When Pt in place of one Si atom 3.2 Å below the Si-terminated Mo3Si(110) surface is calculated with RPBE on rescaled rev-vdW-DF2 geometries (remark: the same calculation in rev-vdW-DF2 missed its lab check on pure metals), the substitution energy of Pt for Si relative to bulk Pt and bulk Si is 0.75 eV. When Mg in place of one Cu atom in the top plane of the Cu(110) surface is calculated with rev-vdW-DF2 (remark: this method missed its lab check on pure metals), the substitution energy of Mg for Cu relative to bulk Mg and bulk Cu is -0.84 eV and the E_segr from a like site at 3.7 Å depth to this site (negative if exothermic) is -0.75 eV. When a single As dopant replacing a host atom 3.0 Å under the Ru(10-10) surface is calculated with BEEF-vdW on rescaled rev-vdW-DF2 geometries (remark: the same calculation in rev-vdW-DF2 missed its lab check on pure metals), the substitution energy of As for Ru (As referenced to gas-phase AsH₃ minus 3/2 H₂, Ru to solid Ru) is 0.31 eV and the E_segr from a like site at 4.6 Å depth to this site (negative if exothermic) is 0.19 eV. We ran rev-vdW-DF2 on copper incorporated at one Si lattice site 4.4 Å beneath the Si-terminated (112) surface of MoSi₂ (tetragonal) (remark: this method missed its lab check on pure metals) and found that its substitution energy of Cu for Si relative to bulk Cu and bulk Si is 1.69 eV. We ran rev-vdW-DF2 on substitutional As at the Si site 4.2 Å below the Si-terminated (011) surface of MnP-type RhSi (axes b < a < c) (remark: this method missed its lab check on pure metals) and found that its substitution energy of As for Si (As referenced to gas-phase AsH₃ minus 3/2 H₂, Si to solid Si) is -0.10 eV. When a single Ti-for-W substitution 1.2 Å under the terminating Si plane of tetragonal WSi₂(112) is calculated with rev-vdW-DF2 (remark: this method missed its lab check on pure metals), the substitution energy of Ti for W relative to bulk Ti and bulk W is -0.65 eV and the E_segr from a like site at 5.1 Å depth to this site (negative if exothermic) is -0.29 eV. When a single Sb dopant replacing a host atom 3.7 Å under the Rh(100) surface is calculated with rev-vdW-DF2 (remark: this method missed its lab check on pure metals), the substitution energy of Sb for Rh (Sb referenced to gas-phase SbH₃ minus 3/2 H₂, Rh to solid Rh) is -1.71 eV. We ran r2SCAN+rVV10 on rescaled rev-vdW-DF2 geometries on Cl substituting for one Si atom at a depth of 2.5 Å in Ni/Si-terminated NiSi(111) (axes b < a < c) (remark: the same calculation in rev-vdW-DF2 missed its lab check on pure metals) and found that its reaction energy for substituting Cl for Si, consuming HCl(g) and yielding ½ H₂(g) and Si(s) is 3.25 eV and its E_segr from a like site at 4.9 Å depth to this site (negative if exothermic) is 0.05 eV.